DFT results

1. Zn3P2S8 [P-4n2], neutral Zn vacancy, site 4h at 0 0.5 0.02, Zn-rich: r²SCAN defect formation energy 3.40 eV
2. Pr3CBr5 [P-1], neutral C monovacancy, C-rich limit: r2SCAN+rVV10 defect formation energy 1.99 eV